Within r2SCAN+rVV10, orthorhombic RbVSe2 [Fddd, No. 70] is found to have a max. phonon frequency of 347 cm^-1, a maximum ω_LO(Γ) of 347 cm^-1, an arithmetic mean of the phonon frequencies of 141 cm^-1, a Debye temperature from the mean phonon frequency of 271 K, a largest phonon band gap of 42 cm^-1 and a zero-point vibrational energy (ZPVE) of 26.3 meV per atom.
double perovskite Ba2CoReO6 was studied in r2SCAN+U (remark: may be too low, without LO-TO splitting), where its max. phonon frequency equals 767 cm^-1.
rhombohedral Ni2ZrSnO6 [R3, No. 146] was studied in r2SCAN+U, where its max. phonon frequency equals 716 cm^-1, its maximum ω_LO(Γ) equals 716 cm^-1, its arithmetic mean of the phonon frequencies equals 354 cm^-1, its Debye temperature from the mean phonon frequency equals 678 K, its largest phonon band gap equals 63 cm^-1 and its zero-point vibrational energy (ZPVE) equals 65.8 meV per atom.
Within r2SCAN+rVV10, orthorhombic Sr3In2As4 [Pnnm, No. 58] is found to have a max. phonon frequency of 227 cm^-1, a maximum ω_LO(Γ) of 227 cm^-1, an arithmetic mean of the phonon frequencies of 127 cm^-1, a Debye temperature from the mean phonon frequency of 244 K, a largest phonon band gap of 0 cm^-1 and a zero-point vibrational energy (ZPVE) of 23.6 meV per atom.
Within DFT-r2SCAN, cubic Ti7TaC8 [Fm-3m, No. 225] is found to have a max. phonon frequency of 792 cm^-1, an arithmetic mean of the phonon frequencies of 440 cm^-1, a Debye temperature from the mean phonon frequency of 845 K, a largest phonon band gap of 52 cm^-1, a zero-point vibrational energy (ZPVE) of 81.9 meV per atom and a c_V(298 K) of 0.448 J g⁻¹ K⁻¹.
Within DFT-r2SCAN, orthorhombic RuTe2 is found to have a max. phonon frequency of 267 cm^-1, a maximum ω_LO(Γ) of 267 cm^-1, an arithmetic mean of the phonon frequencies of 164 cm^-1, a Debye temperature from the mean phonon frequency of 315 K, a largest phonon band gap of 0 cm^-1 and a zero-point vibrational energy (ZPVE) of 30.6 meV per atom.
orthorhombic SrCa2RhO5 [Immm, No. 71] was studied in DFT-r2SCAN (remark: has imaginary modes; may be too low, without LO-TO splitting), where its max. phonon frequency equals 918 cm^-1.
Within DFT-r2SCAN, monoclinic Na2Ho2B2TeO10 [P21/c, No. 14] is found to have a max. phonon frequency of 1471 cm^-1, a maximum ω_LO(Γ) of 1466 cm^-1, an arithmetic mean of the phonon frequencies of 441 cm^-1, a Debye temperature from the mean phonon frequency of 847 K, a largest phonon band gap of 213 cm^-1 and a zero-point vibrational energy (ZPVE) of 82.1 meV per atom.
Within r2SCAN+U, TaMo2O8 [Cm] is found to have a max. phonon frequency of 1033 cm^-1, a maximum ω_LO(Γ) of 1030 cm^-1, an arithmetic mean of the phonon frequencies of 385 cm^-1, a Debye temperature from the mean phonon frequency of 739 K, a largest phonon band gap of 218 cm^-1 and a zero-point vibrational energy (ZPVE) of 71.6 meV per atom.
monoclinic Y(SeO3)F [P21/c, No. 14] was studied in DFT-r2SCAN, where its max. phonon frequency equals 872 cm^-1, its maximum ω_LO(Γ) equals 872 cm^-1, its arithmetic mean of the phonon frequencies equals 336 cm^-1, its Debye temperature from the mean phonon frequency equals 645 K, its largest phonon band gap equals 107 cm^-1 and its zero-point vibrational energy (ZPVE) equals 62.5 meV per atom.
triclinic ScSeS [P-1, No. 2] was studied in DFT-r2SCAN, where its max. phonon frequency equals 360 cm^-1, its maximum ω_LO(Γ) equals 358 cm^-1, its arithmetic mean of the phonon frequencies equals 189 cm^-1, its Debye temperature from the mean phonon frequency equals 362 K, its largest phonon band gap equals 0 cm^-1 and its zero-point vibrational energy (ZPVE) equals 35.1 meV per atom.
Within DFT-r2SCAN, monoclinic Sr4RhTi3O12 [C2/m, No. 12] (remark: has imaginary modes; may be too low, without LO-TO splitting) is found to have a max. phonon frequency of 838 cm^-1.
Within r2SCAN+rVV10, rhombohedral IrSF [R3m, No. 160] is found to have a max. phonon frequency of 480 cm^-1, an arithmetic mean of the phonon frequencies of 265 cm^-1, a Debye temperature from the mean phonon frequency of 509 K, a largest phonon band gap of 33 cm^-1, a zero-point vibrational energy (ZPVE) of 49.4 meV per atom and a c_V(298 K) of 0.263 J g⁻¹ K⁻¹.
rhombohedral BiZnO3 [R3, No. 146] was studied in DFT-r2SCAN, where its max. phonon frequency equals 591 cm^-1, its maximum ω_LO(Γ) equals 587 cm^-1, its arithmetic mean of the phonon frequencies equals 274 cm^-1, its Debye temperature from the mean phonon frequency equals 526 K, its largest phonon band gap equals 14 cm^-1 and its zero-point vibrational energy (ZPVE) equals 51.0 meV per atom.
Within r2SCAN+U, trigonal MnAs2O6 [P-31m, No. 162] is found to have a max. phonon frequency of 776 cm^-1, an arithmetic mean of the phonon frequencies of 434 cm^-1, a Debye temperature from the mean phonon frequency of 834 K, a largest phonon band gap of 0 cm^-1, a zero-point vibrational energy (ZPVE) of 80.8 meV per atom and a c_V(298 K) of 0.514 J g⁻¹ K⁻¹.
Within DFT-r2SCAN, monoclinic NaAl(PO4)F [C2/c, No. 15] is found to have a max. phonon frequency of 1173 cm^-1, a maximum ω_LO(Γ) of 1173 cm^-1, an arithmetic mean of the phonon frequencies of 482 cm^-1, a Debye temperature from the mean phonon frequency of 924 K, a largest phonon band gap of 292 cm^-1 and a zero-point vibrational energy (ZPVE) of 89.6 meV per atom.
Within DFT-r2SCAN, rhombohedral Li7TaO6 [R3, No. 146] is found to have a max. phonon frequency of 811 cm^-1, a maximum ω_LO(Γ) of 798 cm^-1, an arithmetic mean of the phonon frequencies of 415 cm^-1, a Debye temperature from the mean phonon frequency of 797 K, a largest phonon band gap of 28 cm^-1 and a zero-point vibrational energy (ZPVE) of 77.3 meV per atom.
Within DFT-r2SCAN, γ-NaAlO2 is found to have a max. phonon frequency of 930 cm^-1, a maximum ω_LO(Γ) of 930 cm^-1, an arithmetic mean of the phonon frequencies of 407 cm^-1, a Debye temperature from the mean phonon frequency of 781 K, a largest phonon band gap of 126 cm^-1 and a zero-point vibrational energy (ZPVE) of 75.7 meV per atom.
Within r2SCAN+rVV10, rhombohedral CmHCl2 [R3m, No. 160] is found to have a max. phonon frequency of 1299 cm^-1, a maximum ω_LO(Γ) of 1299 cm^-1, an arithmetic mean of the phonon frequencies of 388 cm^-1, a Debye temperature from the mean phonon frequency of 744 K, a largest phonon band gap of 558 cm^-1 and a zero-point vibrational energy (ZPVE) of 72.1 meV per atom.
Within r2SCAN+rVV10, corderoite (Hg3S2Cl2) is found to have a max. phonon frequency of 321 cm^-1, a maximum ω_LO(Γ) of 321 cm^-1, an arithmetic mean of the phonon frequencies of 142 cm^-1, a Debye temperature from the mean phonon frequency of 272 K, a largest phonon band gap of 98 cm^-1 and a zero-point vibrational energy (ZPVE) of 26.4 meV per atom.
Within r2SCAN+U, triclinic NiGa(BO3)2 [P-1, No. 2] (remark: may be too low, without LO-TO splitting) is found to have a max. phonon frequency of 1338 cm^-1.
Within DFT-r2SCAN, β′-Mg9Si5 (remark: may be too low, without LO-TO splitting) is found to have a max. phonon frequency of 355 cm^-1.
rhombohedral Na3VO3S [R3c, No. 161] was studied in DFT-r2SCAN, where its max. phonon frequency equals 914 cm^-1, its maximum ω_LO(Γ) equals 914 cm^-1, its arithmetic mean of the phonon frequencies equals 296 cm^-1, its Debye temperature from the mean phonon frequency equals 568 K, its largest phonon band gap equals 352 cm^-1 and its zero-point vibrational energy (ZPVE) equals 55.1 meV per atom.
Within DFT-r2SCAN, β-Hf2O(PO4)2 is found to have a max. phonon frequency of 1302 cm^-1, an arithmetic mean of the phonon frequencies of 481 cm^-1, a Debye temperature from the mean phonon frequency of 922 K, a largest phonon band gap of 97 cm^-1, a zero-point vibrational energy (ZPVE) of 89.4 meV per atom and a c_V(298 K) of 0.382 J g⁻¹ K⁻¹.